Compound & Symmetry & Case & experiment & Theory & Remark & Electron effective mass m* [m_e] \\
\hline
Ruddlesden–Popper Sr$_{3}$Ti$_{2}$O$_{7}$ & - & under uniaxial strain of -0.8% in the [110] direction & - & optB88-vdW & - & 0.63 \\
orthorhombic MgZnSiO$_{4}$ & #74 & - & - & r2SCAN meta-GGA & - & 0.36 \\
rhombohedral MnSbS$_{3}$ & #148 & biaxially strained by -0.8% in the (0001) plane & - & rVV10 & - & 0.83 \\
hexagonal RbVCl$_{3}$ & #194 & - & - & r2SCAN meta-GGA & - & 2.11 \\
CuAu-ordered Ga2PAs & P-4m2 & - & - & GGA-PBE & - & 0.08 \\
orthorhombic KLaTi$_{2}$O$_{6}$ & #25 & - & - & r2SCAN meta-GGA & - & 0.64 \\
ordered InCl$_{0.5}$Br$_{0.5}$ & - & freestanding sheet, biaxial strain ε$_{∥}$ = +1% & - & r2SCAN meta-GGA & - & 0.38 \\
hexagonal HfSiC$_{2}$ & #186 & - & - & DFT-LDA & - & 0.47 \\
trigonal La$_{2}$NAs & #156 & - & - & r2SCAN meta-GGA & - & 0.37 \\
trigonal SiC & #156 & under uniaxial strain of +3% in the [0001] direction & unstrained SiC (alpha, wurtzite, P63mc): electron mass 0.6 m_e (300 K) & RPBE & - & 0.36 \\
cubic LiSrZrNbO$_{6}$ & #216 & - & - & DFT-LDA & - & 0.46 \\
monoclinic MgCdZn$_{4}$O$_{6}$ & #10 & biaxially strained by +0.8% in the (001) plane & - & GGA-PBEsol & - & 0.18 \\
monoclinic ordered Ge$_{0.25}$Si$_{0.75}$O$_{2}$ & #12 & biaxially strained by +2% in the (010) plane & - & GGA-PBE & - & 0.40 \\
trigonal Cd$_{2}$MgS$_{3}$ & #156 & biaxially strained by +1.2% in the (0001) plane & - & WC & - & 0.15 \\
trigonal Hf$_{3}$S$_{5}$Se & #156 & - & - & r2SCAN+rVV10 & - & 0.60 \\
SnSiO4 & Cmmm & +1.5% shear strain between [010] and [100] & - & GGA-PBEsol & - & 0.27 \\
monoclinic ordered Sn$_{0.2}$Ge$_{0.1}$Si$_{0.7}$ & #8 & biaxially strained by +1% in the (010) plane & - & GGA-PBE & doubtful: the gap is so narrow that the bands may be inverted & 0.26 \\
monoclinic ordered Mg$_{0.5}$Zn$_{0.5}$SiN$_{2}$ & #4 & under uniaxial strain of -3% in the [001] direction & - & DFT-LDA & - & 0.36 \\
monoclinic AgAlSSe & #9 & biaxially strained by -0.75% in the (010) plane & - & GGA-PBE & - & 0.17 \\
Cs2S3 & Cmc21 & - & - & TPSS & - & 0.69 \\
orthorhombic SrPbHf$_{2}$O$_{6}$ & #38 & - & - & r2SCAN meta-GGA & - & 0.77 \\
cubic Y$_{2}$O$_{3}$ & - & - & - & GGA-PBEsol & - & 0.52 \\
wolframite-type NiWO$_{4}$ & - & - & - & GGA-PBEsol & - & 0.84 \\
trigonal Zn$_{6}$SeTe$_{5}$ & #156 & under uniaxial strain of +2% in the [1$\bar{1}$00] direction & - & r2SCAN meta-GGA & - & 0.17 \\
InGa2AlO6 & R3 & +1% biaxial strain in the (0001) plane, other dimensions held & - & PW91 & - & 0.21 \\
HfSi5C6 & P3m1 & - & - & GGA-PBEsol & - & 1.35 \\
Pb2TiZrO6 & P4/mmm & - & - & r2SCAN meta-GGA & doubtful & 0.80 \\
tetragonal NaLaHfSnO$_{6}$ & #82 & - & - & GGA-PBEsol & - & 0.60 \\
rocksalt LiCl & #225 & biaxially strained by +1% in the (001) plane & - & GGA-PBEsol & - & 0.46 \\
Mg7ZnO8 & Cmmm & -2.25% uniaxial strain along [100] & - & DFT-LDA & - & 0.36 \\
Ba3ZrSn2O9 & P4/mmm & +1.2% biaxial strain in the (001) plane & - & GGA-PBEsol & - & 0.21 \\
rhombohedral TlGeI$_{3}$ & #160 & uniaxially strained by +1.6% along [0001], zero transverse strain & - & GLLB-SC & - & 0.46 \\